1. Co substituting for Al at the coincidence interface of Al-terminated θ-CuAl2(001) with Ti(0001), interfacial solute density of one atom per 1.08 nm², 3:15 surface cells in coincidence at 15°, titanium layer strained by 0.1% and -3.6%: r²SCAN (remark: not checked against measurements; an idealized interface, with no sites tried inside the Ti; the partner has distorted; may depend strongly on the coverage; the host has moments that may be an artifact; the interface was relaxed in a higher electronic state; the conductor would break within itself first; the fracture surfaces are metastable) free-surface segregation energy from a substitutional site in bulk CuAl$_2$, solute on the Ti fracture surface (negative if bound) -0.01 eV
2. Mg on the Al site at the CSL interface between Al-terminated θ-CuAl$_2$(001) and TiN(001), Γ = 1/0.72 atoms/nm², 1:4 interface supercell, twisted by 0°, TiN lattice strained 0.3% and 0.3%: r²SCAN (remark: not checked against measurements; an idealized interface, with no sites tried inside the TiN) surface segregation energy from a substitutional site in bulk CuAl$_2$ to the TiN fracture surface (negative if favorable) 1.76 eV